First-principles data

Calculations on a (110) film of ZrCu2In (about 9 Å thick) with PBEsol yield a DOS within ~0.2 eV of E_F of 0.503 states/eV per atom.
Calculations on Sr2Cu2GeSi (P4mm) with MACE-MPA-0 (machine-learned potential) yield a cell volume per atom of 22.9 Å³/atom.
With PBEsol, we obtain for TiW7O16 (P1, triclinic) (remark: doubtful: the cell and its end members may not have kept one structure) an energy of mixing ΔE_mix (reference states: TiO2 and WO2, both in space group P21/c) of 6.661 meV atom⁻¹.
Calculations on the (110) surface plane of W2MoGe2Si4 (I4mm, tetragonal) (9.1-Å-thick slab) with HSE06 yield an E_vac − E_F of 4.25 eV.
With PBEsol, we obtain for a neutral Hf-on-Co antisite (10-fold site) in HfCoSn (P-62c) (36-atom cell) a DOS within ~0.4 eV of E_F of 0.530 states/eV per atom.
Calculations on Au3In4Sn2 (P-3m1) with HSE06 yield a DOS within ~0.4 eV of E_F of 0.320 states/eV per atom.
Calculations on a boron-for-tellurium substitution (B_{Te}) (site 2 of 2) in ScTe (P63/mmc, hexagonal) (substituted fraction x = 1/16) with HSE06 (remark: doubtful) yield a substitution energy of 1.90 eV.
Calculations on the (010) surface plane of Y2IrSi (Amm2, orthorhombic) (4.1-Å-thick slab) with PBEsol yield a calculated electronic band gap of 0.00 eV.